Simulation summary

compound; space group; method; result
Rb2K2HgP2; #166; DFT-HSE06; "calculated minimum direct band gap 1.64 eV; calculated electronic band gap Eg with SOC included 1.53 eV; calculated direct band gap with SOC 1.62 eV"
Na2LiCdCl5; #36; DFT-HSE06; "calculated minimum direct band gap 5.28 eV; calculated electronic band gap Eg with SOC included 5.13 eV"
C2H7N7O3; Fdd2; DFT-HSE06; "calculated minimum direct band gap 5.06 eV; calculated electronic band gap Eg with SOC included 4.98 eV"
Y5Si3N9; Cmce; DFT-HSE06; "calculated minimum direct band gap 3.04 eV; calculated electronic band gap Eg with SOC included 3.02 eV"
FrCuAm2S4; #63; DFT-HSE06; calculated minimum direct band gap 0.64 eV
GdOAt; #129; DFT-HSE06; "calculated minimum direct band gap 3.87 eV; calculated electronic band gap Eg with SOC included 2.85 eV"
C12H17NO4S; #4; r²SCAN+rVV10; calculated minimum direct band gap 3.69 eV
Rb2MnSnO4; I-4; DFT-HSE06; "calculated minimum direct band gap 2.29 eV; calculated electronic band gap Eg with SOC included 2.29 eV"